First-principles data

TiTe2Se (P2_1/m) by rVV10 → bulk modulus 39 GPa
ordered Hg0.5Zn0.5Se0.75Te0.25 (R3m) by PET-OMAD-S (machine-learned potential) → bulk modulus 52 GPa